DFT results

At the harmonic transition-state theory on r²SCAN+rVV10//rev-vdW-DF2 level, the dissociation of adsorbed CH₃C(O)CHC(CH₂)O into adsorbed CH₃CCHC(CH₂)O and O on Co/Si-terminated CoSi(100) at a preadsorbed Si coverage of 15.4 nm⁻² (in-plane cell area 1.17 nm²) (remark: the same calculation in rev-vdW-DF2 missed its lab check on clean surfaces' barriers; the surface itself rearranges; the layer rearranges into a higher form than its reference, and a lower one may exist; the slab's lower magnetic state isn't used) shows a 300 °C reverse rate constant per site at unit coverages, log10(k/s⁻¹) of -0.5.

According to harmonic transition-state theory on rev-vdW-DF2, the reaction NH2* + O* → NH* + OH* on Al/Co-terminated CoAl(110) (remark: this method missed its lab check on barriers) has a 300 °C reverse rate constant per site at unit coverages, log10(k/s⁻¹) of 6.6.

At the harmonic transition-state theory on rev-vdW-DF2 level, SiCl₂(ads) → SiCl(ads) + Cl(ads) on Si-terminated tetragonal MoSi₂(112) (remark: this method missed its lab check on barriers; the surface itself rearranges) shows a 300 °C reverse rate constant per site at unit coverages, log10(k/s⁻¹) of 7.3.

According to harmonic transition-state theory on optB88-vdW//rev-vdW-DF2, the reaction Mo((CH3)3CN)2(N(CH3)2)2* → Mo((CH3)3CN)(N(CH3)2)2* + (CH3)3CN* on Mo(110) precovered with 9.1 O per nm² (in-plane cell area 1.75 nm²) (remark: the same calculation in rev-vdW-DF2 missed its lab check on clean surfaces' barriers) has a 300 °C reverse rate constant per site at unit coverages, log10(k/s⁻¹) of -12.7 and a log10 of the reactive sticking coefficient at 300 °C, neglecting site blocking by the layer of 0.0.

According to harmonic transition-state theory on rev-vdW-DF2, MoO₂(NH₃)Cl* → MoO₂Cl* + NH₃* on the Mo/N-terminated β-Mo₂N(001) surface (remark: this method missed its lab check on barriers; the program warned about an electronic state; DFT didn't follow the whole path) has a 300 °C reverse rate constant per site at unit coverages, log10(k/s⁻¹) of 10.3.

At the harmonic transition-state theory on rev-vdW-DF2 level, CH₃C(C)CH* → CH₃CCH* + C* on Al/Sc-terminated Al₃Sc(111) (remark: this method missed its lab check on barriers; an adsorbed atom has sunk below the surface) shows a 300 °C reverse rate constant per site at unit coverages, log10(k/s⁻¹) of -0.1.

According to harmonic transition-state theory on RPBE//rev-vdW-DF2, the reaction AlH(CH3)2Cl* + RhCl2* → AlH(CH3)Cl* + Rh(CH3)Cl2* on Al/Rh-terminated RhAl(110) (remark: the barrier may be far too high, as the path may not begin at the reactant's lowest pose) has a 300 °C reverse rate constant per site at unit coverages, log10(k/s⁻¹) of 0.2.

At the harmonic transition-state theory on optB88-vdW//rev-vdW-DF2 level, the elementary step NH₃(ads) + O(ads) → NH₂(ads) + OH(ads) on the Si-terminated (10-12) surface of TaSi₂ (remark: the same calculation in rev-vdW-DF2 missed its lab check on barriers; the barrier may be too low, as DFT didn't follow the whole path) shows a 300 °C reverse rate constant per site at unit coverages, log10(k/s⁻¹) of 7.1.

According to harmonic transition-state theory on rev-vdW-DF2, the reaction NH* + O* → OH* + N* on Si-terminated MnP-type RhSi(011) (axes b < a < c) (remark: this method missed its lab check on barriers) has a 300 °C reverse rate constant per site at unit coverages, log10(k/s⁻¹) of 8.3.

At the harmonic transition-state theory on r²SCAN+rVV10//rev-vdW-DF2 level, the step in which adsorbed AlH₃F and adsorbed TiF₃ react to give adsorbed TiHF₃ and adsorbed AlH₂F on Al-terminated Al₃Ti(110) (remark: the same calculation in rev-vdW-DF2 missed its lab check on barriers) shows a 300 °C reverse rate constant per site at unit coverages, log10(k/s⁻¹) of 5.1.

According to harmonic transition-state theory on r²SCAN+rVV10//rev-vdW-DF2, the reaction of adsorbed Al(N(CH₃)₂)2 with adsorbed TiI₄ to form adsorbed Al(N(CH₃)₂)2I and TiI₃ on the Al-terminated (110) surface of γ-TiAl (remark: the same calculation in rev-vdW-DF2 missed its lab check on barriers; the energy of spin polarization is rev-vdW-DF2's; the program warned about an electronic state; close to its periodic image, so may depend on the cell's size; the slab's lower magnetic state isn't used) has a 300 °C reverse rate constant per site at unit coverages, log10(k/s⁻¹) of -1.5.

According to harmonic transition-state theory on rev-vdW-DF2, the reaction RhO(Cp)* → RhO* + (Cp)* on Rh(211) (remark: this method missed its lab check on barriers; the saddle has no imaginary mode on a rigid slab) has a 300 °C reverse rate constant per site at unit coverages, log10(k/s⁻¹) of 9.9.

According to harmonic transition-state theory on optB88-vdW//rev-vdW-DF2, the reaction SiF* + H* → HF* + Si* on Si-terminated C54-TiSi2(111) (remark: the same calculation in rev-vdW-DF2 missed its lab check on barriers; the surface itself rearranges; a lower path, on which other bonds change too, may exist) has a 300 °C reverse rate constant per site at unit coverages, log10(k/s⁻¹) of 8.6.

At the harmonic transition-state theory on optB88-vdW//rev-vdW-DF2 level, CHNH₂(ads) → CNH₂(ads) + H(ads) on Si-terminated tetragonal WSi₂(112) (remark: the same calculation in rev-vdW-DF2 missed its lab check on barriers) shows a 300 °C reverse rate constant per site at unit coverages, log10(k/s⁻¹) of 3.4.

According to harmonic transition-state theory on RPBE//rev-vdW-DF2, the reaction SiBr3I* → SiBr3* + I* on Si-terminated ZrSi2(021) (axes c < a < b) (remark: the saddle is mainly another motion than the bond's breaking) has a 300 °C reverse rate constant per site at unit coverages, log10(k/s⁻¹) of -0.5 and a log10 of the reaction probability per gas-surface collision at 300 °C of -7.8.

At the harmonic transition-state theory on RPBE//rev-vdW-DF2 level, Si₂(ads) → 2 Si(ads) on Ru(0001) shows a 300 °C reverse rate constant per site at unit coverages, log10(k/s⁻¹) of 9.6.